Calculated properties

[DFT-r2SCAN] molybdenum mononitride (Pnma), dissolved Cd, element-rich limits at μi = μi(pure element) or where a vacancy formation energy reaches zero, other compounds neglected (remark: this method missed its lab check; the perfect host can distort, which makes this less sure; this route is in doubt): equilibrium activation energy Q for diffusion via Mo vacancies in the Mo-rich limit, measured from its lowest-energy site = 3.36 eV, equilibrium Ea for Mo-vacancy-assisted diffusion from the ground-state site, N-rich = 2.33 eV